DFT results

We ran HSE on MgTiPt6 [No. 123] and found that its density of states within about 0.4 eV of the Fermi energy is 0.475 states/eV per atom. When Se-site I (3-fold site) in a sheet of Bi2Sb2Se3Te3 (1 of 6 replaced) is calculated with r²SCAN, the length of lattice vector a is 4.327 Å, the lattice parameter b is 7.348 Å, the height difference Δz between the highest and lowest atoms is 7.597 Å, the average distance from the dopant site to its 3 nearest neighbors is 3.245 Å and the relative change in area per atom is 3.536 %. When a (110)-oriented HfZrCoNi surface [No. 38] (3.8 Å thick film) is calculated with PET-OMat-S (machine-learned potential), the surface energy per unit area is 1.8 J m-2. We ran r²SCAN on N substituting for O in BaBe2ZnB2O6F2 [P-3] (16.7% N) and found that its net spin magnetisation per cell is 1 μ_B and its maximum atom-resolved spin moment is 0.503 μ_B. We ran HSE on BeCdSe2 [No. 33] and found that its calculated minimum direct energy gap is 2.829 eV. When the (100) surface of V5Si [Cmmm] (4.1 Å film) is calculated with MVS, the vacuum work function is 4.7 eV. We ran HSE on a neutral Sn-on-Sr antisite in SrLaFeSnO6 [Pc] (40-atom cell) (remark: not the ground state) and found that its calculated width of the largest electronic gap close to EF is 2.538 eV, its calculated highest occupied to lowest unoccupied eigenvalue gap is 2.538 eV, its net spin magnetisation per cell is 20 μ_B and its maximum atom-resolved spin moment is 4.178 μ_B. We ran GGA-PBEsol on CsRb3Ge2Cl6Br2 [No. 38] and found that its formation enthalpy is -1.5 eV/atom.